First-principles data

At the PBEsol level, Lu2GeTe (I-42d, #122) shows a volume of 34.5 Å³ per atom.
At the r2SCAN level, In2SnGeTe4 (P2/m) shows a formation energy of -0.24 eV per atom.
According to MVS, Sb substituting for W in BaWO4 (C2/c) (1 in 4) has a net spin moment of the cell of 1 μB and a largest spin moment on one atom of 0.171 μB.
At the HSE06 level, Hg substituting for In (site 3 of 3) in In3AlAs2Sb2 (Pm) (1 in 12) shows a calculated gap between filled and empty levels of 0.000 eV.
According to vdW-DF-cx, a Co(Pd)^{0} center in Ti4Co3Pd (R-3m, #166) (32-atom cell, from the pure elements) (remark: doubtful: it includes the strain energy of another functional's geometry) has a formation energy of 0.25 eV.
According to PBEsol+DMFT, a (010) slab of ScNbP (Pnma, #62) (3.5 Å film) has a largest lasting moment of a d shell in the paramagnet of 0.123 μB, a largest instantaneous moment of a d shell of 1.733 μB and a mass enhancement of the quasiparticles of 1.066.
According to LDA, a (010) slab of InAl4As2Sb3 (Cm, #8) (8.5 Å film) has an ionization energy of 5.13 eV.
According to r2SCAN, a (10-10) slab of TaCrGe (P-62m, #189) (17.4 Å film) has a magnetic moment of 0.67 μB per atom.
According to PBEsol, a (001) surface slab of HfTi2VO8 (about 10 Å thick (on the ordered crystal's own axes)) has a magnetic moment of 0.08 μB per atom.
According to PET-OMat-S (machine-learned potential), a V(Pd)^{0} center (6-fold site) in Pd3ZnO6 (Cmmm, #65) (40-atom cell, from the pure elements) has a formation energy of 4.67 eV.
According to HSE06, Bi substituting for Se in WSeTe (Pmmn) (1 in 8) has a calculated widest gap near the Fermi level of 0.595 eV and a calculated gap between filled and empty levels of 0.000 eV.
According to HSE06, a Se(S) center in FrAg3S2 (P-3m1, #164) (1 in 12) has a calculated widest gap near the Fermi level of 3.014 eV and a calculated gap between filled and empty levels of 3.014 eV.
At the MACE-MPA-0+D3(BJ) (machine-learned potential) level, In2Ga2AlP4Sb (Pm, #6) shows a shear modulus (Hill average) of 29.73 GPa, a Young's modulus (Hill average) of 78.65 GPa, a highest zone-centre vibration of the computed cell of 426.5 cm⁻¹, an energy of mixing from In4AlP4Sb and Ga4AlP4Sb in the R3m structure of 10.16 meV/atom, a Poisson's ratio (Hill average) of 0.323 and a Vickers hardness (empirical estimate) of 4.489 GPa.
At the r²SCAN+rVV10 level, Sc substituting for Zn in ZnTe (F-43m) (1 in 16) shows a substitution energy of -0.16 eV.
At the r²SCAN+D3(BJ)-ATM level, a Bi(Te) center (site 3 of 7) in CdHg4Zn2Te7 (Imm2, #44) (1 in 14) shows a substitution energy of 1.56 eV.
According to EAM (force field), PtAu5Cu6 (Immm, #71) has a volume of 14.1 Å³ per atom.
At the HSE06 level, TiWRu3Co3 (P4mm, #99) shows a density of states within about 0.4 eV of the Fermi level of 0.658 states/eV per atom.
According to PBEsol, a (110) slab of Pd5Sn (C2/m, #12) (10.8 Å film) has a work function of 4.88 eV.
According to PBEsol, a (11-20) film of YbZnSn (about 9 Å thick, with Si for the outermost Sn) has a work function of 3.54 eV.
At the SCAN+rVV10 level, a Pb(Sb) center (site 2 of 2) in Ba3Sb2O (Pbam, #55) (1 in 16) (remark: doubtful: it includes the strain energy of another functional's geometry) shows a substitution energy of 1.06 eV.
At the EV93 level, Fe3Co3Pt (I4mm, #107) shows a magnetic moment of 1.97 μB per atom.
According to PBEsol, a (0001) surface slab of CoNi3Cu2 (about 12 Å thick, with Pt for the outermost Ni) (remark: doubtful) has a spin polarisation near the Fermi level of -53.01 %.
According to r2SCAN, Pd6InSn7 (Cm, #8) has a mean distance from In to its 6 nearest neighbours of 2.840 Å and a mean distance from Sn to its 6 nearest neighbours of 2.821 Å.
In the lab, bulk YGe (Cmcm) shows a band gap of 0 eV (metallic, no gap). At the HSE06 level, a (001) slab of YGe (I41/amd, #141) (16.0 Å film) shows a calculated band gap of 0.00 eV.